DFT results

r2SCAN+U predicts that pyrochlore In2Mn2O7 has a mean on site force constant (Mn) of 451 N/m, a mean on site force constant (In) of 204 N/m and a mean on site force constant (O) of 224 N/m.
r²SCAN predicts that CaCu5-type Ni5Y has a mean on site force constant (Y) of 108 N/m and a mean on site force constant (Ni) of 150 N/m.
r²SCAN gives SrCu(OH)4·H2O (P2/c) a mean on site force constant (Sr) of 121 N/m, a mean on site force constant (Cu) of 260 N/m, a mean on site force constant (O) of 403 N/m and a mean on site force constant (H) of 272 N/m.
r²SCAN predicts that RuKO4 (I4_1/a) has a mean on site force constant (K) of 36 N/m, a mean on site force constant (Ru) of 918 N/m and a mean on site force constant (O) of 238 N/m.
r²SCAN predicts that LaRhTeO6 (P-31c) has a mean on site force constant (La) of 147 N/m, a mean on site force constant (Rh) of 538 N/m, a mean on site force constant (Te) of 676 N/m and a mean on site force constant (O) of 220 N/m.
r2SCAN+U+rVV10 gives NiSb2F12 (P-1) a mean on site force constant (Ni) of 217 N/m, a mean on site force constant (Sb) of 795 N/m and a mean on site force constant (F) of 171 N/m.
r²SCAN gives inverse Heusler NiFe2Si a mean on site force constant (Fe) of 200 N/m, a mean on site force constant (Ni) of 149 N/m and a mean on site force constant (Si) of 149 N/m.
r²SCAN gives scheelite-type TcAgO4 (I4_1/a) a mean on site force constant (Ag) of 39 N/m, a mean on site force constant (Tc) of 1031 N/m and a mean on site force constant (O) of 254 N/m.
r²SCAN gives BaMg3P4O14 (P2_1/c) a mean on site force constant (Ba) of 108 N/m, a mean on site force constant (Mg) of 148 N/m, a mean on site force constant (P) of 1041 N/m and a mean on site force constant (O) of 367 N/m.
r²SCAN predicts that LiLa(CO3)2 (C2/c) has a mean on site force constant (Li) of 89 N/m, a mean on site force constant (La) of 183 N/m, a mean on site force constant (C) of 899 N/m and a mean on site force constant (O) of 394 N/m.
r²SCAN gives FeTh2S5 (C2/c) a mean on site force constant (Fe) of 62 N/m, a mean on site force constant (Th) of 154 N/m and a mean on site force constant (S) of 109 N/m.
r2SCAN+rVV10 predicts that Ag3Cr(NH3)6(CN)6·2H2O (P-1) has a mean on site force constant (Ag) of 126 N/m, a mean on site force constant (Cr) of 408 N/m, a mean on site force constant (C) of 675 N/m, a mean on site force constant (O) of 555 N/m, a mean on site force constant (N) of 730 N/m and a mean on site force constant (H) of 270 N/m.
r2SCAN+U predicts that HfMn2Ba3O9 (P6_3/mmc) has a mean on site force constant (Ba) of 110 N/m, a mean on site force constant (Mn) of 436 N/m, a mean on site force constant (Hf) of 354 N/m and a mean on site force constant (O) of 183 N/m.
r2SCAN+U gives SrCrSi4O10 (P4/ncc) a mean on site force constant (Sr) of 108 N/m, a mean on site force constant (Cr) of 254 N/m, a mean on site force constant (Si) of 772 N/m and a mean on site force constant (O) of 367 N/m.
r²SCAN predicts that Na2Ti2As2O (I4/mmm) has a mean on site force constant (Na) of 34 N/m, a mean on site force constant (Ti) of 155 N/m, a mean on site force constant (As) of 108 N/m and a mean on site force constant (O) of 188 N/m.
r²SCAN gives Sr3SF3 (R-3) a mean on site force constant (Sr) of 96 N/m, a mean on site force constant (S) of 89 N/m and a mean on site force constant (F) of 59 N/m.
r2SCAN+rVV10 gives AlGaMgTe4 (I-4) a mean on site force constant (Mg) of 78 N/m, a mean on site force constant (Ga) of 128 N/m, a mean on site force constant (Al) of 135 N/m and a mean on site force constant (Te) of 107 N/m.
r²SCAN gives wurtzite-derived Zn2PN3 a mean on site force constant (Zn) of 167 N/m, a mean on site force constant (P) of 693 N/m and a mean on site force constant (N) of 366 N/m.
r²SCAN gives Cu6Eu2P5 (I4/mmm) a mean on site force constant (Eu) of 109 N/m, a mean on site force constant (Cu) of 63 N/m and a mean on site force constant (P) of 138 N/m.
r²SCAN predicts that Cr4InAgSe8 (F-43m) has a mean on site force constant (Ag) of 64 N/m, a mean on site force constant (In) of 132 N/m, a mean on site force constant (Cr) of 163 N/m and a mean on site force constant (Se) of 132 N/m.
r²SCAN gives Rb3GaO3 (C2/m) a mean on site force constant (Rb) of 47 N/m, a mean on site force constant (Ga) of 345 N/m and a mean on site force constant (O) of 145 N/m.
r²SCAN gives NiSrGe2 (Cmcm) a mean on site force constant (Sr) of 88 N/m, a mean on site force constant (Ni) of 108 N/m and a mean on site force constant (Ge) of 102 N/m.
r²SCAN gives Sc2H3P3O9 (P6_3/m) a mean on site force constant (Sc) of 279 N/m, a mean on site force constant (H) of 158 N/m, a mean on site force constant (P) of 983 N/m and a mean on site force constant (O) of 348 N/m.
r2SCAN+rVV10 gives ZnIn4P4S (R3m) a mean on site force constant (Zn) of 77 N/m, a mean on site force constant (In) of 152 N/m, a mean on site force constant (P) of 178 N/m and a mean on site force constant (S) of 106 N/m.
r2SCAN+U gives CaNiP2O7 (P-1) a mean on site force constant (Ca) of 131 N/m, a mean on site force constant (Ni) of 167 N/m, a mean on site force constant (P) of 1021 N/m and a mean on site force constant (O) of 362 N/m.
r2SCAN+U gives RhNiSr2O6 (I4/m) a mean on site force constant (Sr) of 97 N/m, a mean on site force constant (Ni) of 183 N/m, a mean on site force constant (Rh) of 610 N/m and a mean on site force constant (O) of 169 N/m.
r²SCAN gives ZrPbO4 (I4_1md) a mean on site force constant (Pb) of 321 N/m, a mean on site force constant (Zr) of 277 N/m and a mean on site force constant (O) of 172 N/m.
r²SCAN gives Cs2H6TeO6Cl2 (P2_1/c) a mean on site force constant (Cs) of 29 N/m, a mean on site force constant (H) of 245 N/m, a mean on site force constant (Te) of 823 N/m, a mean on site force constant (Cl) of 39 N/m and a mean on site force constant (O) of 396 N/m.
r2SCAN+U predicts that MgMn2B2O6 (R-3) has a mean on site force constant (Mg) of 165 N/m, a mean on site force constant (Mn) of 144 N/m, a mean on site force constant (B) of 605 N/m and a mean on site force constant (O) of 315 N/m.
r2SCAN+rVV10 gives Pb2O3 (R-3) a mean on site force constant (Pb) of 220 N/m and a mean on site force constant (O) of 134 N/m.
r²SCAN predicts that NASICON-type RbTi2P3O12 has a mean on site force constant (Rb) of 48 N/m, a mean on site force constant (Ti) of 375 N/m, a mean on site force constant (P) of 972 N/m and a mean on site force constant (O) of 345 N/m.
r²SCAN predicts that Sr3SeO6 (P2_1/c) has a mean on site force constant (Sr) of 128 N/m, a mean on site force constant (Se) of 637 N/m and a mean on site force constant (O) of 196 N/m.